{"formula": "bulk InP (F-43m) in which 1.56% of the phosphorus sites are occupied by nitrogen (impurity density 3.1×10²⁰ cm⁻³)", "case": "non-SOC calculation, ordered array of charge-neutral dopants, undoped r2SCAN+rVV10 cell parameters", "xc": "r²SCAN", "remark": "not checked against measurements", "doping-induced valence band edge shift (aligned at the host cores) [eV]": -0.012, "valence-band-edge spectral weight after doping [%]": 98, "nitrogen character of the valence band edge [%]": 0.6, "ΔEC on doping (host-core aligned) [eV]": -0.280, "spectral weight retained by the conduction band edge [%]": 69, "nitrogen character of the conduction band edge [%]": 3.8}
{"formula": "hexagonal La2O3", "sg": "P-3m1", "case": "Y on La's site next to Y on La's site, charge +1, spin 1/2, about Cs symmetry, nucleus: Y with 7 O at 2.22 to 2.89 Å, part of the defect, 2.56 Å from the atom with the most spin, mean of 2 alike", "xc": "DD-PBE0 on HSE06 geometries", "remark": "the isotropic part lacks core polarization", "⁸⁹Y isotropic hyperfine coupling constant [MHz]": 9.07, "Y-89 axial HFCC b (A∥ = a_iso + 2b) [MHz]": 0.34}
{"formula": "GeH(SiH₃)(OH)–SiH₃ + H₃O⁺(aq) (Ge–Si acid hydrolysis, SiGe cluster model)", "case": "direct mechanism with no adduct intermediate, 3 additional explicit waters, etchant concentration 1 mol/L", "xc": "ωB97M-V/SMD//B3LYP-D4", "remark": "this method missed its lab check; probably too high, as the hydronium must stay beside the bond", "electronic energy of the entrance-channel complex relative to the separated-reactant asymptote [kJ mol⁻¹]": -43.3, "electronic energy of the exit-channel complex relative to the separated-reactant asymptote [kJ mol⁻¹]": -47.5}
{"formula": "t-Hf₀.₅Zr₀.₅O₂:Tb (P42/nmc) with 18.8% Tb on the cation sublattice and 4.69% charge-compensating V_O on the O sublattice", "case": "0 GPa, Hf₁₃Zr₁₃Tb₆O₆₁ quasirandom supercell, single configuration", "xc": "HSE06", "remark": "not checked against measurements; the tetragonal cell is distorted, and is tetragonal only on average; nearer to cubic than to tetragonal; 4f levels left out", "calculated electronic band gap (counting any defect levels) [eV]": 5.60}
{"formula": "α-cristobalite SiO2(101) with 4.9 single silanols per nm²", "case": "C atom (in C5H5O3Ru; bonded to H, O and 2 C; one of 2 alike) of the adsorbed product of the step O-Ru(C5H5)* + O3 → O-Ru(C5H5O3)* (earlier: RuCp2 binds at O-H and loses Cp as CpH), coverage 0.61 per nm²", "xc": "r2SCAN ΔSCF on r2SCAN+rVV10 geometries", "remark": "not checked against measurements; the product may have lower forms", "core-level C 1s binding-energy shift (relative to C bonded to H, 2 C and Ru in gaseous RuCp2) [eV]": 1.94, "initial-state part of the C 1s shift (relative to C bonded to H, 2 C and Ru in gaseous RuCp2) [eV]": 2.14, "final-state (screening) part of the C 1s shift (relative to C bonded to H, 2 C and Ru in gaseous RuCp2) [eV]": -0.20}
{"formula": "antipolar Hf₀.₅Zr₀.₅O₂ (orthorhombic, Pbca, No. 61) with site occupancies of 6.25% La (cation) and 3.12% Cl (anion)", "case": "0 GPa, Hf₁₅Zr₁₅La₂O₆₂Cl₂ quasirandom supercell, single configuration", "xc": "HSE06 on r2SCAN+rVV10 geometries", "remark": "not checked against measurements", "energy relative to the polar orthorhombic Pca2_1 phase [meV per formula unit]": -13.3}
{"formula": "indium zinc oxide (amorphous, 1 In per 3 Zn)", "case": "Zn atom (neighbours O at 1.93, 1.98, 2.02 and 2.04 Å; nearest metal Zn at 2.91 Å; 2.23 Å from the defect) at interstitial H (charge +1; as a hydroxyl; nearest metals Zn at 2.2 Å, Zn at 2.5 Å, In at 2.7 Å, In at 2.8 Å and Zn at 2.8 Å)", "xc": "HSE06 on r2SCAN geometries", "remark": "such values missed their lab check; a learned potential made the glass", "C_Q(⁶⁷Zn) [MHz]": 16.5, "electric field gradient asymmetry parameter": 0.43}
{"formula": "gaseous CF2=C=CF2", "case": "name: tetrafluoroallene", "xc": "binary-encounter-Bethe (BEB) theory on G0W0 levels//ωB97X-D3(BJ)", "remark": "not checked against measurements", "kiz (Maxwellian, Te = 2 eV) [m³/s]": 8.6e-17, "kiz (Maxwellian, Te = 3 eV) [m³/s]": 8.4e-16, "kiz (Maxwellian, Te = 5 eV) [m³/s]": 6.7e-15, "kiz (Maxwellian, Te = 10 eV) [m³/s]": 4.4e-14}
{"formula": "ZrSiO4", "sg": "I41/amd", "case": "vacancy of O next to interstitial H, charge +1, Cs symmetry, local vibrational mode: the highest of 2, mainly a stretch of Si-H", "xc": "r²SCAN", "remark": "the H fills the vacancy", "KE(defect H)/KE(mode)": 0.98, "angle between the c axis and the displacement of the defect H atom [degrees]": 59}
{"formula": "bare TiSi₂ (001) substrate (C54 phase)", "case": "C atom (in C3H9Si; bonded to 3 H and Si, and to Ti of the surface) of reacted SiMe3F (split into C3H9Si (on Si and Ti) and F (on Ti)), 0.64 nm⁻² coverage", "xc": "RPBE ΔSCF on r2SCAN+rVV10 geometries", "remark": "its lab check passed, but had no case like this; the thin slab distorts; the surface is metastable, as it has a lower form; other products may be lower", "C 1s binding energy (referenced to the Fermi level, calibrated to one measured line) [eV]": 284.56}
{"formula": "pristine (10-10) facet of β-phase Si₃N₄", "case": "etch step HBr(g) → Br (on 1 Si) + H (on 1 N) (HBr splitting its H-Br bond, starting over Si and N), simulation box with 1.32 nm² in-plane area", "xc": "RPBE//r2SCAN+rVV10", "remark": "not checked against measurements", "reactant adsorption energy (negative if bound) [eV]": -0.31, "ΔE (separated reactants → product) [eV]": -1.70}
{"formula": "reaction of adsorbed NH₃ with adsorbed F to form adsorbed NH₂ and HF on the Si-terminated (210) surface of HfSi (lattice constants b < c < a)", "xc": "harmonic transition-state theory on r2SCAN+rVV10//rev-vdW-DF2", "remark": "the same calculation in rev-vdW-DF2 missed its lab check on barriers", "common logarithm of the rate constant of the forward reaction in s⁻¹ per site, at 200 °C and unit coverages": -8.0, "common logarithm of the rate constant of the forward reaction in s⁻¹ per site, at 300 °C and unit coverages": -4.6, "common logarithm of the rate constant of the forward reaction in s⁻¹ per site, at 400 °C and unit coverages": -2.2, "log10 of the reverse rate constant in s⁻¹ at 300 °C, per site at unit coverages": 10.2}